Computed values

Q: What does HSE give for Ir3Ti2Sr in P4/mmm (fixed LaTi2Ir3 cell)?
A: The calculated E_gap is 0.00 eV.

Q: What does DFT-LDA give for GaZnNb4C2 in P-6m2?
A: The calculated E_gap is 0.00 eV.

Q: What does rev-vdW-DF2 give for PdCoZr4 in P4/mmm?
A: The total magnetic moment per atom is 0.06 μB per atom.

Task: estimate the HSE12 result for InIrLi2 in F-43m.
Answer: electronic density of states near the Fermi level (within about 0.2 eV) 0.252 states/eV per atom and Fermi velocity averaged over the Fermi surface 10.00 10⁵ m/s

Q: What does r2SCAN+rVV10 give for GaInAs2 in Cm (+1.5% (001) biaxial strain, out-of-plane dimension fixed)?
A: The E(ε) − E(0) is 5.188 meV atom⁻¹ and the mean biaxial stress (tension positive) is 2.123 GPa.

Q: What does r²SCAN give for SiGe3 in I-42d?
A: The Γ-point frequency of the computational cell's topmost phonon branch is 399.7 cm⁻¹.

Task: estimate the r²SCAN result for ZnAgNi2 in Fm-3m (under an applied pressure of 16 GPa).
Answer: calculated E_gap 0.00 eV

Q: What does PET-MAD-S 1.6+D3(BJ) (machine-learned potential) give for Si3H12GaN in R3m?
A: The formation enthalpy is -0.03 eV/atom.